We ran DFT-r2SCAN on an atomically thin sheet of orthorhombic Nb1 Se5 (Cmcm, No. 63) (2 ML) and found that its calculated bandgap is 0.00 eV.
When a (100)-oriented surface of orthorhombic Cd1 Pb2 S3 (Imm2, No. 44) (8.4 Å thin film) is calculated with r²SCAN+rVV10 (remark: doubtful: it includes the strain energy of another functional's geometry), the surface energy σ is 0.43 J m-2.
When Cl substituting for N in Hf2Zr2CN (Cmmm) (1 in 4) is calculated with DFT-PBEsol, the density of states N(E) averaged over approximately E_F ± 0.4 eV is 0.506 states/eV per atom.
We ran rVV10 on the (110) surface of Hf3Si (I-4) (7.6 Å film) and found that its WF is 3.72 eV.
When ZrCrGe (P-62m) is calculated with DFT-r2SCAN, the total magnetic moment per atom is 0.61 μ_B/atom.
When Li substituting for Ni in RuRh2NiAl4 (Amm2) (1 in 4) is calculated with SOGGA, the density of states N(E) averaged over approximately E_F ± 0.4 eV is 0.335 states/eV per atom.
We ran DFT-r2SCAN on the (110) surface of ScInZnSe3 (Cmcm) (7.5 Å film) and found that its E_vac − E_CBM is 3.45 eV.
We ran DFT-HSE06 on the neutral Bi self-interstitial (Bi_i) in monoclinic Bi2 O1 Sr4 (P21/m, No. 11) (vs. pure elements, 28 atoms/cell) and found that its defect formation enthalpy ΔH_f is 0.74 eV.